Simulation summary

Crystal & Space group & Theory & net spin moment [μB/atom] \\
\hline
ordered In$_{0.75}$Al$_{0.25}$Se & #156 & DFT (r2SCAN) & 0.00 \\
Cs$_{2}$AlTi$_{2}$BO$_{8}$ & #122 & DFT (r2SCAN) & 0.00 \\